- Ge2RhSc2 [No. 12]: r2SCAN plasma frequency 2.62 eV, rms Fermi velocity 3.41 ×10⁵ m/s, resistivity times mean free path 25.6 ×10⁻¹⁶ Ω m², lowest plasma frequency 2.07 eV, highest plasma frequency 3.00 eV, resistivity times mean free path along best axis 19.6 ×10⁻¹⁶ Ω m²
- C8Sr [No. 70]: r2SCAN plasma frequency 4.85 eV, rms Fermi velocity 7.42 ×10⁵ m/s, resistivity times mean free path 16.6 ×10⁻¹⁶ Ω m², lowest plasma frequency 1.72 eV, highest plasma frequency 5.87 eV, resistivity times mean free path along best axis 11.7 ×10⁻¹⁶ Ω m²
- InMgSc3 [No. 63]: r2SCAN plasma frequency 2.08 eV, rms Fermi velocity 2.38 ×10⁵ m/s, resistivity times mean free path 29.4 ×10⁻¹⁶ Ω m², lowest plasma frequency 1.85 eV, highest plasma frequency 2.24 eV, resistivity times mean free path along best axis 24.5 ×10⁻¹⁶ Ω m²
- Mg3Sr2Zn [No. 166]: r2SCAN plasma frequency 4.49 eV, rms Fermi velocity 5.35 ×10⁵ m/s, resistivity times mean free path 14.7 ×10⁻¹⁶ Ω m², lowest plasma frequency 4.46 eV, highest plasma frequency 4.56 eV, resistivity times mean free path along best axis 14.5 ×10⁻¹⁶ Ω m²
- Ge2IrMnSr [No. 119]: r2SCAN plasma frequency 2.13 eV, rms Fermi velocity 3.00 ×10⁵ m/s, resistivity times mean free path 34.9 ×10⁻¹⁶ Ω m², lowest plasma frequency 1.32 eV, highest plasma frequency 2.44 eV, resistivity times mean free path along best axis 26.7 ×10⁻¹⁶ Ω m²
- Ir2LaMg2 [No. 139]: r2SCAN plasma frequency 3.93 eV, rms Fermi velocity 5.59 ×10⁵ m/s, resistivity times mean free path 18.8 ×10⁻¹⁶ Ω m², lowest plasma frequency 2.77 eV, highest plasma frequency 5.56 eV, resistivity times mean free path along best axis 9.31 ×10⁻¹⁶ Ω m²
- NiSbY4 [No. 11]: r2SCAN plasma frequency 1.83 eV, rms Fermi velocity 2.48 ×10⁵ m/s, resistivity times mean free path 38.9 ×10⁻¹⁶ Ω m², lowest plasma frequency 1.67 eV, highest plasma frequency 2.06 eV, resistivity times mean free path along best axis 32.9 ×10⁻¹⁶ Ω m²
- BaNi5 [No. 191]: r2SCAN plasma frequency 3.71 eV, rms Fermi velocity 3.06 ×10⁵ m/s, resistivity times mean free path 13.2 ×10⁻¹⁶ Ω m², lowest plasma frequency 3.57 eV, highest plasma frequency 3.96 eV, resistivity times mean free path along best axis 11.4 ×10⁻¹⁶ Ω m²
- ScMgPtGa [F-43m]: r2SCAN plasma frequency 6.07 eV, rms Fermi velocity 7.38 ×10⁵ m/s, resistivity times mean free path 10.3 ×10⁻¹⁶ Ω m²
- Fe2MnPd9 [No. 123]: r2SCAN plasma frequency 4.96 eV, rms Fermi velocity 4.88 ×10⁵ m/s, resistivity times mean free path 12.8 ×10⁻¹⁶ Ω m², lowest plasma frequency 4.79 eV, highest plasma frequency 5.05 eV, resistivity times mean free path along best axis 12.2 ×10⁻¹⁶ Ω m²
- Ga9Sr5 [No. 63]: r2SCAN plasma frequency 2.34 eV, rms Fermi velocity 4.73 ×10⁵ m/s, resistivity times mean free path 43.9 ×10⁻¹⁶ Ω m², lowest plasma frequency 1.81 eV, highest plasma frequency 3.02 eV, resistivity times mean free path along best axis 26.9 ×10⁻¹⁶ Ω m²
- Al7Pt4Sc3 [No. 12]: r2SCAN plasma frequency 3.68 eV, rms Fermi velocity 4.50 ×10⁵ m/s, resistivity times mean free path 17.4 ×10⁻¹⁶ Ω m², lowest plasma frequency 2.40 eV, highest plasma frequency 4.88 eV, resistivity times mean free path along best axis 10.2 ×10⁻¹⁶ Ω m²
- AgInPt2 [No. 65]: r2SCAN plasma frequency 6.20 eV, rms Fermi velocity 9.17 ×10⁵ m/s, resistivity times mean free path 12.5 ×10⁻¹⁶ Ω m², lowest plasma frequency 4.80 eV, highest plasma frequency 7.59 eV, resistivity times mean free path along best axis 8.75 ×10⁻¹⁶ Ω m²
- PdSbSm [No. 194]: r2SCAN plasma frequency 1.81 eV, rms Fermi velocity 2.77 ×10⁵ m/s, resistivity times mean free path 60.9 ×10⁻¹⁶ Ω m², lowest plasma frequency 1.19 eV, highest plasma frequency 2.05 eV, resistivity times mean free path along best axis 51.7 ×10⁻¹⁶ Ω m²
- AuMgSr [No. 189]: r2SCAN plasma frequency 3.68 eV, rms Fermi velocity 4.76 ×10⁵ m/s, resistivity times mean free path 18.9 ×10⁻¹⁶ Ω m², lowest plasma frequency 3.25 eV, highest plasma frequency 4.40 eV, resistivity times mean free path along best axis 15.2 ×10⁻¹⁶ Ω m²
- BaPd2Sn5 [No. 71]: r2SCAN plasma frequency 4.62 eV, rms Fermi velocity 7.10 ×10⁵ m/s, resistivity times mean free path 17.7 ×10⁻¹⁶ Ω m², lowest plasma frequency 3.38 eV, highest plasma frequency 5.84 eV, resistivity times mean free path along best axis 11.4 ×10⁻¹⁶ Ω m²
- CaCoPdSi2 [No. 119]: r2SCAN plasma frequency 3.48 eV, rms Fermi velocity 4.37 ×10⁵ m/s, resistivity times mean free path 18.9 ×10⁻¹⁶ Ω m², lowest plasma frequency 3.40 eV, highest plasma frequency 3.63 eV, resistivity times mean free path along best axis 18.9 ×10⁻¹⁶ Ω m²
- Ge2La6SiTe3 [No. 12]: r2SCAN+rVV10 plasma frequency 0.93 eV, rms Fermi velocity 3.61 ×10⁵ m/s, resistivity times mean free path 221 ×10⁻¹⁶ Ω m², lowest plasma frequency 0.79 eV, highest plasma frequency 1.00 eV, resistivity times mean free path along best axis 197 ×10⁻¹⁶ Ω m²
- Ca2HfP4Y [No. 10]: r2SCAN plasma frequency 2.92 eV, rms Fermi velocity 4.71 ×10⁵ m/s, resistivity times mean free path 29.0 ×10⁻¹⁶ Ω m², lowest plasma frequency 2.34 eV, highest plasma frequency 3.20 eV, resistivity times mean free path along best axis 24.6 ×10⁻¹⁶ Ω m²
- O9Sr3TaTi2 [No. 164]: r2SCAN+U plasma frequency 2.00 eV, rms Fermi velocity 3.48 ×10⁵ m/s, resistivity times mean free path 43.5 ×10⁻¹⁶ Ω m², lowest plasma frequency 0.62 eV, highest plasma frequency 2.40 eV, resistivity times mean free path along best axis 30.0 ×10⁻¹⁶ Ω m²
- Al4PtSc [No. 63]: r2SCAN plasma frequency 4.05 eV, rms Fermi velocity 6.13 ×10⁵ m/s, resistivity times mean free path 19.7 ×10⁻¹⁶ Ω m², lowest plasma frequency 2.48 eV, highest plasma frequency 5.04 eV, resistivity times mean free path along best axis 13.2 ×10⁻¹⁶ Ω m²
- Co4La3Si4 [No. 217]: r2SCAN plasma frequency 1.98 eV, rms Fermi velocity 2.51 ×10⁵ m/s, resistivity times mean free path 33.5 ×10⁻¹⁶ Ω m²
- BiNi4Sb3Sr2 [No. 115]: r2SCAN plasma frequency 3.45 eV, rms Fermi velocity 4.29 ×10⁵ m/s, resistivity times mean free path 19.2 ×10⁻¹⁶ Ω m², lowest plasma frequency 2.22 eV, highest plasma frequency 3.93 eV, resistivity times mean free path along best axis 15.2 ×10⁻¹⁶ Ω m²
- Cd4F12Na3 [No. 204]: r2SCAN plasma frequency 1.62 eV, rms Fermi velocity 1.92 ×10⁵ m/s, resistivity times mean free path 36.8 ×10⁻¹⁶ Ω m²
- LaSc7 [No. 225]: r2SCAN plasma frequency 2.03 eV, rms Fermi velocity 1.67 ×10⁵ m/s, resistivity times mean free path 21.6 ×10⁻¹⁶ Ω m²
- H2PSU2 [No. 164]: r2SCAN plasma frequency 0.84 eV, rms Fermi velocity 1.27 ×10⁵ m/s, resistivity times mean free path 100 ×10⁻¹⁶ Ω m², lowest plasma frequency 0.33 eV, highest plasma frequency 1.00 eV, resistivity times mean free path along best axis 69.7 ×10⁻¹⁶ Ω m²
- Sr4AgZn2 [I4/mmm]: r2SCAN plasma frequency 3.33 eV, rms Fermi velocity 4.82 ×10⁵ m/s, resistivity times mean free path 23.3 ×10⁻¹⁶ Ω m², lowest plasma frequency 3.24 eV, highest plasma frequency 3.50 eV, resistivity times mean free path along best axis 22.9 ×10⁻¹⁶ Ω m²
- CrCuFr2S4 [No. 70]: r2SCAN+rVV10 plasma frequency 0.91 eV, rms Fermi velocity 1.37 ×10⁵ m/s, resistivity times mean free path 93.2 ×10⁻¹⁶ Ω m², lowest plasma frequency 0.48 eV, highest plasma frequency 1.34 eV, resistivity times mean free path along best axis 52.4 ×10⁻¹⁶ Ω m²
- Ag3Gd3Ge2Si [No. 189]: r2SCAN plasma frequency 1.03 eV, rms Fermi velocity 3.34 ×10⁵ m/s, resistivity times mean free path 168 ×10⁻¹⁶ Ω m², lowest plasma frequency 0.70 eV, highest plasma frequency 1.50 eV, resistivity times mean free path along best axis 88.8 ×10⁻¹⁶ Ω m²
- Ga2LaPt2Y [No. 164]: r2SCAN plasma frequency 4.19 eV, rms Fermi velocity 4.66 ×10⁵ m/s, resistivity times mean free path 13.8 ×10⁻¹⁶ Ω m², lowest plasma frequency 4.04 eV, highest plasma frequency 4.26 eV, resistivity times mean free path along best axis 12.9 ×10⁻¹⁶ Ω m²
- Ga2La2SrZn2 [No. 166]: r2SCAN plasma frequency 1.77 eV, rms Fermi velocity 3.89 ×10⁵ m/s, resistivity times mean free path 63.7 ×10⁻¹⁶ Ω m², lowest plasma frequency 1.36 eV, highest plasma frequency 1.94 eV, resistivity times mean free path along best axis 52.5 ×10⁻¹⁶ Ω m²
- BBr2Zr2 [No. 166]: r2SCAN+rVV10 plasma frequency 3.58 eV, rms Fermi velocity 6.51 ×10⁵ m/s, resistivity times mean free path 25.0 ×10⁻¹⁶ Ω m², lowest plasma frequency 0.56 eV, highest plasma frequency 4.37 eV, resistivity times mean free path along best axis 16.8 ×10⁻¹⁶ Ω m²